With optB86b-vdW, we obtain for FeNiPt8 (P2/m) (remark: doubtful: it includes the strain energy of another functional's geometry) an energy of mixing from FePt4 and NiPt4 in the R-3m structure of -13.84 meV/atom.